First-principles data

amorphous InGaZnO₄ generated with a cooling rate of 3 K/ps, Zn atom (bonded to 4 O; 2.86 Å from the defect) at interstitial H (charge +1; as a hydroxyl; nearest metals Zn at 2.5 Å, In at 2.6 Å, Ga at 2.9 Å, Zn at 2.9 Å and Zn at 3.1 Å)
functional: LAK on r2SCAN geometries
remark: such values missed their lab check; a learned potential made the glass; includes a lasting rearrangement of the glass; the sign means little, as η is near 1
quadrupole coupling C_Q of ⁶⁷Zn: 42.4 MHz

substitutional defect Co_Se in an unsupported 2H-WSe₂ sheet one monolayer thick
functional: dielectric-dependent range-separated hybrid r2SCAN
most stable charge with Fermi level in mid gap: 0.00 e
highest stable charge: 1 e
lowest stable charge: -1 e

activated complex of the gas-phase reaction in which SiH₄ silylates SiF₄ to yield SiH₃SiF₃ and HF, on the singlet potential energy surface
functional: ωB97X-D3(BJ)
magnitude of the imaginary frequency: 1095 cm-1
Si-H distance (additional bond between the two reactants): 1.75 Å
Si-H Mayer bond order (additional bond between the two reactants): 0.22
total Hirshfeld charge on the first reactant's atoms: -0.20 e

zinc-blende GeSi in No. 216, interstitial Ni atom (Niᵢ), ordered structure, neutral charge state
functional: r2SCAN + T-matrix and Boltzmann transport
remark: this method missed its lab check; the real, disordered material conducts heat much less well; rough, as an atom is too loosely held to be harmonic
lattice thermal conductivity at 300 K (1e17 defects/cm³): 127 W/(m K)
lattice thermal conductivity at 300 K (1e18 defects/cm³): 122 W/(m K)
lattice thermal conductivity at 300 K (1e19 defects/cm³): 101 W/(m K)
lattice thermal conductivity at 300 K (1e20 defects/cm³): 54.4 W/(m K)
lattice thermal conductivity at 300 K (1e21 defects/cm³): 21.5 W/(m K)

GaI₃ on α-cristobalite SiO₂(101) with 4.9 single silanols per nm², intact molecule, surface coverage 0.61 nm^-2
functional: r2SCAN+rVV10
remark: this method missed its lab check; counts from the monomer, though the vapour can be largely dimers
adsorption energy (negative if bound): -1.16 eV

c-silicon, substitutional Zn impurity (ZnSi), defect charge of -2
functional: HSE06 (partly with r2SCAN force constants) + T-matrix
remark: not checked against measurements
resonant phonon-scattering frequency: 2.9 THz

reaction Ru(acac)3(g) + 3/2 SiH(CH3)3(g) → Ru(s) + 3/2 SiH3OC(CH3)(CHC(CH3)(O))(g) + 21/4 C2H4(g) + 3/2 CO2(g), acac: acetylacetonate
functional: rev-vdW-DF2
remark: this method missed its lab check, putting depositions too far uphill
electronic reaction energy: 4.97 eV
reaction free energy with each gas at 1 bar (200 °C): 0.23 eV
reaction free energy with each gas at 1 bar (300 °C): -0.64 eV
reaction free energy with each gas at 1 bar (400 °C): -1.51 eV

amorphous In-Ga-Zn oxide (In:Ga:Zn = 5:1:6), O atom (neighbours In at 2.12 Å (which has 4 O), In at 2.19 Å (5 O), In at 2.26 Å (4 O), In at 2.46 Å (5 O); 2.33 Å from the defect) at an O vacancy (charge 0; the missing O was bonded to 4 In; nearest metals In at 1.5 Å, In at 2.1 Å, In at 2.2 Å, In at 2.6 Å and Zn at 3.7 Å), 1 eV broadening, energy scale calibrated to ZnO's measured peak
functional: r2SCAN with a full core hole
remark: not checked against measurements; a learned potential made the glass
peak cross-section of the O K-edge absorption (1st of 3 peaks): 1.06 Mb
peak cross-section of the O K-edge absorption (2nd of 3 peaks): 0.69 Mb
peak cross-section of the O K-edge absorption (3rd of 3 peaks): 0.87 Mb

tetragonal Pd₅HgSe in No. 123, r2SCAN-optimized geometry
functional: HSE06 + Boltzmann transport with a constant mean free path
remark: not checked against measurements
transverse orbital magnetoresistance Δρ/ρ (averaged over three axes, with field times mean free path at 100 T nm): 2.1 %
transverse orbital magnetoresistance Δρ/ρ (averaged over three axes, with field times mean free path at 1000 T nm): 45 %
longitudinal orbital magnetoresistance Δρ/ρ (averaged over three axes, with field times mean free path at 100 T nm): 0.57 %
longitudinal orbital magnetoresistance Δρ/ρ (averaged over three axes, with field times mean free path at 1000 T nm): 12 %

cubic molybdenum in No. 229, freestanding 0.47-nm-thick (100)-oriented thin film, 3-layer slab at 300 K, current in the [001] direction
functional: PBEsol on rescaled r2SCAN geometries
remark: not checked against measurements
ballistic conductance per width (Fermi level shifted by -0.2 eV): 9.95 G₀/nm
ballistic conductance per width (Fermi level shifted by -0.1 eV): 10.3 G₀/nm
ballistic conductance per width (Fermi level shifted by +0.1 eV): 11.0 G₀/nm
ballistic conductance per width (Fermi level shifted by +0.2 eV): 12.1 G₀/nm

aqueous equilibrium C6H5O7³⁻ ⇌ C6H4O7⁴⁻ + H⁺, ligand, in any protonation state: citrate
functional: ωB97M-V/SMD//B3LYP-D4 with no outer waters and a literature proton hydration energy
remark: this method missed its lab check; the method's mean absolute error on like measurements is 3.0 log units
pKa at 25 °C: 28.3
standard Gibbs energy of reaction at 25 °C: 161.3 kJ/mol

In-Ga-Zn oxide (amorphous, 5:1:3 metal atomic ratio), O atom (of a hydroxyl; neighbours Ga at 1.90 Å (which has 4 O), Zn at 1.99 Å (4 O); H at 0.966 Å; 0.97 Å from the defect) at interstitial H (charge +1; as a hydroxyl; nearest metals Ga at 2.4 Å, Zn at 2.5 Å, Zn at 2.6 Å, Zn at 3.1 Å and Ga at 3.2 Å)
functional: LAK ΔSCF on r2SCAN geometries
remark: a learned potential made the glass; includes a lasting rearrangement of the glass; without the cell's charged background, about 0.2 eV higher per unit of positive charge
core-level O 1s binding-energy shift (relative to its element's mean in the defect-free film): 2.10 eV